r2SCAN on HSE06 geometries gives an Os-on-Ge substitution in rutile germanium oxide (charge 0, spin 1, about D2h symmetry, nucleus: O with 2 Ge at 1.86 to 1.89 Å and 1 Os at 1.97 Å, 1.97 Å from the atom with the most spin, mean of 4 alike) (remark: in a test radical the isotropic part was over 25% off the all-electron value) an isotropic ¹⁷O hyperfine constant A_iso of -5.84 MHz and a ¹⁷O dipolar hyperfine coupling T (A∥ = a_iso + 2T) of -7.04 MHz.

r2SCAN molecular dynamics predicts that the recoil ejection of Cl from the surface of initially bare Cu(110), then modified (added Cl: 8.4 per nm²) (kick along the outward normal to the Cl atom, which has 3 Cl-Cu bonds to the surface and lies 0.41 Å below the highest atom, 0.72 nm² cell at 0 K, one trajectory after a recoil of 3.584 eV) has a kinetic energy of Cl along the surface normal at t = 13.51 fs of 3.01 eV, a kinetic energy of Cl along the surface normal at t = 25.26 fs of 2.26 eV, a kinetic energy of Cl along the surface normal at t = 42.09 fs of 1.46 eV, a kinetic energy of Cl along the surface normal at t = 63.18 fs of 0.91 eV and a kinetic energy of Cl along the surface normal at t = 84.67 fs of 0.62 eV.

PBEsol on r2SCAN geometries gives rhenium in place of an titanium atom in amorphous Ti47N33O20 (mean over sites) (remark: not checked against measurements; a learned potential made the glass; sites were chosen for an easy hop of the host's atom) a binding energy with an adjacent titanium vacancy, positive when binding is favorable of -0.04 eV.

LC-ωPBE-D3(BJ)/SMD//B3LYP-D4 gives the aqueous cleavage of the Si-O bond of Si(CH=CH2)(CH3)2-OSiH3 (a cluster model of a silylated oxide or low-k film) by water (3 further explicit waters, in pure water, direct path with no adduct) (remark: this method missed its lab check) a maximum Gibbs energy rise from the reactants or any minimum to a later transition state at 25 °C of 136.9 kJ mol⁻¹ and a per-bond log10 TST rate (rate in s⁻¹) in water alone at T = 25 °C of -11.2.

RPBE//rev-vdW-DF2 predicts that the reaction Ti(N(CH3)2)3(Cp)* → Ti(cyclo[CCHCHCHCH])(N(CH3)2)3* + H* on Si-terminated C54-TiSi2(111) precovered with 3.3 N(CH3)2 per nm² (1.82 nm² cell) (remark: the barrier may be far too high, as the top wasn't joined to the reactant; no saddle, as the path falls straight to the products; the reactant is unbound in this method, so this means little) has a forward barrier on the proposed reaction coordinate, measured from the adsorbed reactant of 2.49 eV.

HSE06-D3//r2SCAN+rVV10 predicts that MoCl5 adsorbed on hydroxylated bixbyite Y2O3(111), with 3.1 bridging OH per nm² (coverage 0.52 per nm², intact) (remark: not checked against measurements; at best metastable, as a reacted form is lower in r2SCAN+rVV10; a bond of the surface opens) has an adsorption energy (negative if bound) of -4.27 eV.

DFT (r2SCAN) gives a Ga atom (bonded to 4 O; 3.12 Å from the defect) at interstitial H (charge -1; as H on metal; nearest metals Ga at 1.5 Å, Ga at 2.6 Å, Zn at 2.9 Å, Zn at 3.0 Å and Ga at 3.1 Å) in amorphous gallium zinc oxide with an atomic Ga:Zn ratio of 1:2 (remark: such values missed their lab check; a learned potential made the glass; usually not the lowest form at this charge; includes a lasting rearrangement of the glass; the sign means little, as η is near 1) a C_Q (e²qQ/h) of ⁷¹Ga of 12.6 MHz and a ηQ of 0.92.

DD-PBE0 on HSE06 geometries gives the Bi–vacancy complex (Bi_Ge–Vac_Ge) in alpha-germanium (at the measured lattice, charge -2, spin 1/2, about Cs symmetry, nucleus: Ge with 4 Ge at 2.45 to 2.46 Å, 4.26 Å from the atom with the most spin, mean of 2 alike) (remark: probably depends on the cell's size; sensitive to the k-mesh) a Voronoi spin population of the atom of 0.017 electrons.

rev-vdW-DF2 gives MoO2Br2 on Si-terminated Mo3Si(110) with 11.8 O atoms per nm² preadsorbed (1.35 nm² cell) (remark: the surface itself rearranges; the layer rearranges into a higher form than its reference, and a lower one may exist; the layer has a lower arrangement that the search missed) a net Bader charge of the adsorbate of -1.89 e, an adsorption-induced work function change of 0.01 eV and a wavenumber of the stiffest harmonic adsorbate mode of 681 cm^-1.

RPBE//rev-vdW-DF2 predicts that the reaction RuCl2(CO)3* → RuCl(CO)3* + Cl* on Ru(0001) precovered with 23.6 B per nm² (1.02 nm² cell) (remark: the layer has a lower arrangement that the search missed; the saddle has no imaginary mode on a rigid slab; the search may have missed a lower arrangement of the layer; further bonds break past the saddle) has a transition-state energy referenced to the vapour-phase reactant of -0.93 eV and a difference in gas-referenced transition-state energy between the covered and clean surfaces (covered − clean) of 1.76 eV.

DFT (r2SCAN) gives an O vacancy with added 2 F near the interface of amorphous HfO2 on amorphous SiO2 (2.0 Å into the amorphous HfO2 from interface 1) (remark: one site in one model; not checked against measurements) an EB (positive = exothermic binding) from 2 atomic F, same charge 0 on both sides of the reaction of 12.59 eV and a total detachment energy of 2 F to free atoms, Fermi level at the conduction band edge of amorphous HfO2 of 11.53 eV.

binary-encounter-Bethe (BEB) theory on G0W0 levels//ωB97X-D3(BJ) predicts that gaseous SiH3O (name: siloxy radical) (remark: not checked against measurements) has a total electron impact ionisation cross-section at 12 eV of 0.00561 Å², a total electron impact ionisation cross-section at 15 eV of 0.428 Å², a total electron impact ionisation cross-section at 20 eV of 1.73 Å², a total electron impact ionisation cross-section at 30 eV of 3.68 Å², a total electron impact ionisation cross-section at 50 eV of 5.25 Å² and a total electron impact ionisation cross-section at 70 eV of 5.60 Å².